CaBiO2Cl (space group P2_1/m, #11) by r²SCAN+D3(BJ) → cell volume per atom 19 A^3/atom